Computed values

(111) face of bare copper, ordered monolayer of the phosphonic acid C11H23O3P (R-PO(OH)2 → RPO3H* + ½ H2, R = undec-10-enyl)
functional: r2SCAN+rVV10 on rev-vdW-DF2 geometries
remark: not checked against measurements; a small difference, which magnifies errors
differential reaction energy per molecule from 3.64 to 4.55 molecules/nm² (negative = favorable): -2.2 eV
differential reaction energy per molecule from 4.55 to 5.21 molecules/nm² (negative = favorable): -2.5 eV

amorphous SiO2 with 4.1 OH per nm², inhibitor layer of hexamethyldisilazane (bound by SiMe3(NHSiMe3) + H* → SiC3H9* + SiC3H11N), 1.45 nm² cell
functional: ωB97M-V//r2SCAN+rVV10
remark: r2SCAN+rVV10 missed its lab check on layers' densities and losses; one patch of a glass that a learned potential made; the slab has a lower form
reaction energy per additional molecule on increasing the coverage from 0 to 0.7 nm⁻²: -0.88 eV
reaction energy per additional molecule on increasing the coverage from 0.7 to 1.4 nm⁻²: -0.89 eV
reaction energy per additional molecule on increasing the coverage from 1.4 to 2.1 nm⁻²: -0.67 eV
reaction energy per additional molecule on increasing the coverage from 2.1 to 2.8 nm⁻²: -0.54 eV
reaction energy per additional molecule on increasing the coverage from 2.8 to 3.4 nm⁻²: -0.45 eV